Q: What does LAK on r²SCAN+rVV10 geometries give for hexagonal 2H-MoTe2 (P63/mmc) with Te sites 2.08% occupied by Ge (5.4×10²⁰ dopants/cm³) (bulk layered material, ordered neutral dopants, lattice constants fixed at pristine r2SCAN+rVV10 values, SOC neglected) (remark: not checked against measurements)?
A: The energy of the conduction valley at K relative to the band edge (undoped host) is 0.172 eV, the change on doping in the energy of the conduction valley at K relative to the band edge is -0.002 eV, the depth of the valence valley at K below the valence band edge (undoped host) is 0.025 eV and the change on doping in the depth of the valence valley at K below the valence band edge is 0.002 eV.

Q: What does HSE06 on r²SCAN+rVV10 geometries give for hexagonal 2H-MoS2 (P63/mmc) with S sites 2.08% occupied by Ge (7.7×10²⁰ dopants/cm³) (bulk layered material, ordered neutral dopants, lattice constants fixed at pristine r2SCAN+rVV10 values, SOC neglected) (remark: not checked against measurements)?
A: The energy of the conduction valley at K relative to the band edge (undoped host) is 0.001 eV and the change on doping in the energy of the conduction valley at K relative to the band edge is 0.043 eV.